First-principles data

[r2SCAN+D3(BJ)] Pt3Se4Te2 (Cm), at 3 GPa: lattice parameter a = 11.85 angstrom, cell parameter along the b axis = 3.836 angstrom, lattice parameter c = 8.239 angstrom, mass density = 10.27 g/cm^3, average nearest-neighbor distance ⟨dNN⟩ = 2.551 angstrom, shortest Pt–neighbor distance in the first coordination shell = 2.502 angstrom